Simulation summary

α-AuTi(100) surface, outermost layer half a plane of AuTi, subsurface AuTi
functional: r2SCAN
workfunction: 3.73 eV

Sc5Ir4Si10 (P4/mbm), (210) surface, ending in Si over half a plane of Si, Si (out of ScSi), ScIr (out of ScIr2), Si, Sc (out of ScSi), ScSi, half a plane of Si and Ir2Si
functional: r2SCAN
workfunction: 4.14 eV

CaRh₂Sn₂(001) surface (P4/nmm, No. 129), outermost layer half a plane of Ca, subsurface Rh
functional: r2SCAN
workfunction: 3.17 eV

Ca₃NbO₆(102̄) surface (P2₁/c, No. 14), outermost layer O, subsurface Ca
functional: r2SCAN
workfunction: 4.49 eV

RhGa3 (Cmcm), (111) surface, ending in Ga over Ga and Ga
functional: r2SCAN
workfunction: 4.30 eV

CeMg₂Ni₉(101̄1) surface (R3̄m, No. 166), outermost layer half a plane of Ce, subsurface Ni
functional: r2SCAN
workfunction: 3.30 eV

As₂CoZr₆(0001) surface (P6̄2m, No. 189), outermost layer Zr₃As₂, subsurface Zr₃Co
functional: r2SCAN
workfunction: 3.49 eV

Mn₂RuSn(001) surface (I4̄m2, No. 119), outermost layer half a plane of MnSn, subsurface MnRu
functional: r2SCAN
workfunction: 4.31 eV

Ir₂PtV₃(100) surface (P4/mmm, No. 123), outermost layer Ir₂Pt, subsurface 3 V
functional: r2SCAN
workfunction: 4.53 eV

Ti4VRh3 (I4/mmm), (001) surface, ending in 2 Ti over VRh
functional: r2SCAN
workfunction: 3.66 eV

Hg5Te4S (R3m), (10-11) surface, ending in half a plane of Hg over Te, Hg and Te
functional: r2SCAN+rVV10
workfunction: 4.91 eV

NiSnTe (Pmn21), (011) surface, ending in Sn over Te
functional: r2SCAN
workfunction: 4.83 eV

B₂Co₂Mg(101) surface (I4/mmm, No. 139), outermost layer half a plane of Mg, subsurface Co
functional: r2SCAN
workfunction: 4.00 eV

BaAg2Ge2 (I4/mmm), (001) surface, ending in Ge over 2 Ag
functional: r2SCAN
workfunction: 4.54 eV

LaRh2Sn4 (Pnma), (100) surface, ending in half a plane of La over Sn
functional: r2SCAN
workfunction: 2.69 eV

Ge₆Mn₆Zr(0001) surface (P6/mmm, No. 191), outermost layer 2 Ge, subsurface Ge
functional: r2SCAN
workfunction: 5.07 eV

Co₂NZr₈(201) surface (C2/m, No. 12), outermost layer 2 Zr, subsurface Zr
functional: r2SCAN
workfunction: 4.04 eV

CeRhSi₃(101) surface (I4mm, No. 107), outermost layer Ce, subsurface Si
functional: r2SCAN
workfunction: 2.08 eV

As₂Cr₃O₂Sr₂(114) surface (I4/mmm, No. 139), outermost layer half a plane of Cr, subsurface SrAs
functional: r2SCAN
workfunction: 3.55 eV

ternary skutterudite Ge₃Rh₂Se₃(101̄1) surface, outermost layer half a plane of Ge₂Se₂, subsurface GeSe₂, Ge, 4 Rh, Ge, GeSe₂, Ge₂Se₂ and GeSe₂
functional: r2SCAN
workfunction: 5.06 eV

PdPt₂Sn(100) surface (P4/mmm, No. 123), outermost layer half a plane of PtPd, subsurface PtSn
functional: r2SCAN
workfunction: 4.83 eV

DyZn₁₂(100) surface (I4/mmm, No. 139), outermost layer DyZn₄, subsurface Zn
functional: r2SCAN
workfunction: 4.37 eV

La4Co2Sn5 (C2/m), (10-1) surface, ending in Sn over La
functional: r2SCAN
workfunction: 3.05 eV

AsP₂Te₃Y₆(101̄) surface (C2/m, No. 12), outermost layer 3 Y, subsurface AsP₂Te₃
functional: r2SCAN+rVV10
workfunction: 3.06 eV